H_i in amorphous InGaZnO4 generated with a cooling rate of 3 K/ps, charge: -1, species: hydroxyl, metal neighbors of O: Zn 2.04 Å, Ga 2.06 Å, Zn 2.15 Å, H to next O: 2.17 Å | r2SCAN meta-GGA (remark: a learned potential made the glass; this method's wavenumbers just missed their lab check) | O-H stretching vibration wavenumber without anharmonic correction 3607 cm-1 | bond length d(O-H) 0.972 Å | Bader net charge on hydrogen 0.59 e